1. AgNiF6 (space group P21/c), at 600 K: r2SCAN+U phononic part of the thermal conductivity for heat flow along the crystallographic a axis 3.4 W/(m·K), phonon thermal conductivity along b 3.9 W/(m·K), κ_ph ∥ c 3.4 W/(m·K)
2. AuBiO6Sr2 (space group C2/m): r2SCAN meta-GGA wavenumber of the highest-lying longitudinal polar phonon 692 cm^-1